Computed values

Compound & Symmetry & Case & Theory & Remark & Result \\
\hline
BaTeI (010) surface & Immm, orthorhombic & 6.5 Å film & HSE12 & - & calculated band-gap energy 3.08 eV \\
CuFeI4 & C2 & neutral Cu vacancy, 36-atom cell, from the pure elements & BEEF-vdW & doubtful: it includes the strain energy of another functional's geometry & ΔE$_{f}$ 0.61 eV \\